First-principles data

At the LAK on r2SCAN geometries level, a Ga atom (bonded to 4 O and 1 H; to 4 O without the defect; 1.62 Å from the defect) at an O vacancy holding one H (charge +1; as H on metal; the missing O was bonded to 2 Ga and 1 Zn; nearest metals Ga at 1.6 Å, Zn at 1.9 Å, Ga at 2.1 Å, Zn at 3.4 Å and Zn at 3.7 Å) in amorphous gallium zinc oxide with an atomic Ga:Zn ratio of 2:1 (remark: such values missed their lab check; a learned potential made the glass) shows a ⁷¹Ga quadrupole coupling constant (C_Q) of -16.7 MHz.
At the r2SCAN level, a Ga atom (bonded to 5 O; 2.39 Å from the defect) at an O vacancy holding two H (charge 0; as two H on metals; the missing O was bonded to 3 Ga; nearest metals Ga at 1.8 Å, Ga at 1.9 Å, Ga at 2.0 Å, Ga at 2.8 Å and Ga at 3.2 Å) in Ga2O3 in the amorphous state (remark: such values missed their lab check; a learned potential made the glass) shows a ⁷¹Ga quadrupole coupling constant (C_Q) of -17.2 MHz and an EFG tensor asymmetry of 0.35.
According to r2SCAN, a Ga atom (bonded to 4 O; 3.70 Å from the defect) at interstitial H (charge -1; as H on metal; nearest metals Ga at 1.6 Å, In at 2.1 Å, Ga at 3.0 Å, Ga at 3.0 Å and Ga at 3.3 Å) in amorphous indium gallium oxide with an atomic In:Ga ratio of 1:5 (remark: such values missed their lab check; a learned potential made the glass; usually not the lowest form at this charge) has a ⁷¹Ga quadrupole coupling constant (C_Q) of 29.0 MHz and an EFG tensor asymmetry of 0.87.
At the HSE06 on r2SCAN geometries level, a Ga atom (bonded to 5 O; 2.56 Å from the defect) at an O vacancy (charge +2; the missing O was bonded to 3 Ga; nearest metals Ga at 2.2 Å, Ga at 2.5 Å, Ga at 2.6 Å, Ga at 3.1 Å and Zn at 3.1 Å) in amorphous gallium zinc oxide with an atomic Ga:Zn ratio of 5:1 (remark: such values missed their lab check; a learned potential made the glass) shows a ⁷¹Ga quadrupole coupling constant (C_Q) of 21.4 MHz.
At the r2SCAN level, a Ga atom (bonded to 5 O; 2.43 Å from the defect) at interstitial H (charge -1; as a hydroxyl; nearest metals Ga at 2.3 Å, Ga at 2.4 Å, Ga at 2.6 Å, Ga at 3.0 Å and In at 3.3 Å) in amorphous In-Ga oxide (In:Ga = 1:2) (remark: such values missed their lab check; a learned potential made the glass; metals trap two of the electrons, and in HSE06 such forms are almost never as stable as charge +1) shows a ⁷¹Ga quadrupole coupling constant (C_Q) of -10.6 MHz and an EFG tensor asymmetry of 0.79.
According to r2SCAN, a Ga atom (bonded to 4 O at 1.81 to 1.87 Å) (the 3rd highest in coupling of 3 such) in a-InGaZnO (In:Ga:Zn = 2:3:1) (quenched sample no. 7, free of defects) (remark: such values missed their lab check; a learned potential made the glass; the sign means little, as η is near 1) has a ⁷¹Ga quadrupole coupling constant (C_Q) of -10.9 MHz and an EFG tensor asymmetry of 0.96.
At the LAK on r2SCAN geometries level, a Ga atom (bonded to 4 O; 3.45 Å from the defect) at an O vacancy (charge +2; the missing O was bonded to 2 Ga and 1 Zn; nearest metals Ga at 2.3 Å, Zn at 2.4 Å, Ga at 2.6 Å, Ga at 3.5 Å and Ga at 3.6 Å) in a-InGaZnO (In:Ga:Zn = 1:4:1) (remark: such values missed their lab check; a learned potential made the glass) shows a ⁷¹Ga quadrupole coupling constant (C_Q) of -20.0 MHz.